Calculated properties

* MgMnMo2N4 (space group P-3m1, no. 164), (11-20) slab, 5.7 Å film: r²SCAN (remark: doubtful: it includes the strain energy of another functional's geometry) surface energy 2.7 J m⁻²
* SiO2 (space group Pna21), (010) surface, 14.2 Å film: LDA (remark: doubtful: it includes the strain energy of another functional's geometry) surface energy 2.1 J m⁻² [lab value: SiO2 (phase not stated): mean surface energy = 0.307 J/m² (silica)]